First-principles data

YSc4AlN6 [P2/m]
functional: GGA-PBEsol
calculated gap between filled and empty levels: 0.054 eV

Ga5Al3P2As6 [Pm], neutral Al vacancy (site 1 of 3), 32-atom cell
functional: HSE
calculated gap between filled and empty levels: 0.000 eV
largest spin moment on one atom: 0.303 μB

cinnabar (mercuric sulfide) [P3_221], substitutional germanium on the sulfur site (GeS), site fraction 1/12
functional: CAM-B3LYP
calculated gap between filled and empty levels: 3.848 eV

UCu2P2O10 [C2/m]
functional: HSE
calculated gap between filled and empty levels: 3.823 eV
largest spin moment on one atom: 0.778 μB

In5Ga3Te3Se5 [P1], neutral selenium monovacancy (VSe) (site 2 of 5), 32 atoms/cell
functional: rVV10
calculated gap between filled and empty levels: 0.103 eV

SrBi2O4 [C2/m], Mg substituting for Bi (site 2 of 2), 1 in 8
functional: HSE06+D3(BJ)
calculated gap between filled and empty levels: 2.118 eV
net spin moment of the cell: 1 μB
largest spin moment on one atom: 0.719 μB

SnSi13 [Imm2], Ga substituting for Si (site 1 of 7), 1 in 26
functional: GFN1-xTB (tight binding)
calculated gap between filled and empty levels: 0.000 eV

In6AlP5Sb2 [R3m]
functional: HSE
calculated gap between filled and empty levels: 0.142 eV
calculated widest gap near the Fermi level: 0.243 eV

Sb2Se2Te [R-3m], substitutional ruthenium on the antimony site (RuSb), site fraction 1/14
functional: GGA-PBEsol
calculated gap between filled and empty levels: 0.000 eV

Ge3N4 [P31c], Li substituting for Ge (site 1 of 2), 1 in 12
functional: HISS
calculated gap between filled and empty levels: 2.149 eV
net spin moment of the cell: 3 μB
largest spin moment on one atom: 0.710 μB

CuPbF6 [P-1], substitutional aluminum on the copper site (AlCu), site fraction 1/4
functional: PBEsol+U
calculated gap between filled and empty levels: 0.067 eV

In2GaP3 [Pmm2], substitutional germanium on the phosphorus site (GeP) (site 4 of 4), site fraction 1/12
functional: DFT-LDA
calculated gap between filled and empty levels: 0.000 eV

LaGaSe2 [Pm], neutral La interstitial, 24-atom cell
functional: HSE
calculated gap between filled and empty levels: 0.000 eV

Al2AsSb [Pm], Cd substituting for Al (site 5 of 6), 8.33% Cd
functional: HSE
calculated gap between filled and empty levels: 0.000 eV

Na3Mn2SbO6 [C2/m], neutral manganese monovacancy (VMn), 48 atoms/cell
functional: GGA-PBEsol
remark: doubtful: the moment doesn't fit the electron count, so bands are partly filled on this k-mesh
calculated gap between filled and empty levels: 0.000 eV

alpha-molybdic oxide [Pnma], substitutional rhenium on the molybdenum site (ReMo), 25% Re doping
functional: HSE
calculated gap between filled and empty levels: 0.000 eV

TeAsI [C2/m], substitutional selenium on the arsenic site (SeAs), site fraction 1/12
functional: r²SCAN+D4
calculated gap between filled and empty levels: 0.000 eV

In6PAs4Sb [P3m1], neutral As vacancy (site 2 of 4), 36-atom cell
functional: r²SCAN+D3(BJ)-ATM
calculated gap between filled and empty levels: 0.000 eV

hafnium triiodide [P-31m], neutral iodine interstitial (I_i), 24 atoms/cell
functional: SCAN
calculated gap between filled and empty levels: 0.000 eV

Rb2ThAg2Se4 [C2/m], substitutional antimony on the selenium site (SbSe) (4-fold site), 25% Sb doping
functional: HSE
calculated gap between filled and empty levels: 0.000 eV

orthorhombic iron disilicide, substitutional bromine on the iron site (BrFe) (site 1 of 2), 12.5% Br doping
functional: HSE
remark: doubtful: the cell isn't fully relaxed
calculated gap between filled and empty levels: 0.000 eV

Ag2HgSnSe2Te2 [C2], Pb substituting for Ag, 1 in 8
functional: DFT-LDA
calculated gap between filled and empty levels: 0.000 eV

HfPtSi [Pnma], substitutional germanium on the silicon site (GeSi), site fraction 1/8
functional: r²SCANh
calculated gap between filled and empty levels: 0.000 eV

RbLaSiC4N8 [I-4], neutral nitrogen monovacancy (VN) (3-fold site), 30 atoms/cell
functional: DD-r²SCANH
calculated gap between filled and empty levels: 3.184 eV
net spin moment of the cell: 1 μB
largest spin moment on one atom: 0.234 μB

YMoB4 [Pbam], zinc at the boron position (site 3 of 4), 1 of 32 replaced
functional: GGA-PBEsol
calculated gap between filled and empty levels: 0.000 eV

CdHg2Te3 [P3m1], neutral mercury monovacancy (VHg) (site 1 of 4), 36 atoms/cell
functional: GGA-PBEsol
calculated gap between filled and empty levels: 0.000 eV

InAl5As3Sb3 [P3m1], neutral antisite aluminum on the antimony sublattice (AlSb) (site 3 of 3), 36 atoms/cell
functional: vdW-DF-cx
remark: doubtful: the moment doesn't fit the electron count, so bands are partly filled on this k-mesh
calculated gap between filled and empty levels: 0.000 eV

TlSe-type InGaTe2
functional: r²SCAN+rVV10
calculated gap between filled and empty levels: 0.020 eV

Li3H3N2 [Pm], substitutional sulfur on the nitrogen site (SN) (4-fold site), site fraction 1/8
functional: r²SCAN
calculated gap between filled and empty levels: 0.000 eV

InGa7Se6S2 [P3m1], Pb substituting for In, 1 in 4
functional: HSE06+D3(BJ)
calculated gap between filled and empty levels: 0.000 eV

Mg2ZnBN3 [P6_3/mmc], neutral boron monovacancy (VB), 42 atoms/cell
functional: DD-r²SCANH
calculated gap between filled and empty levels: 1.968 eV
net spin moment of the cell: 1 μB
largest spin moment on one atom: 0.323 μB

HfTi2SiO8 [Cmm2], neutral oxygen monovacancy (VO) (next to 1 Hf and 2 Ti), 48 atoms/cell
functional: HISS
calculated gap between filled and empty levels: 2.568 eV
net spin moment of the cell: 2 μB
largest spin moment on one atom: 0.718 μB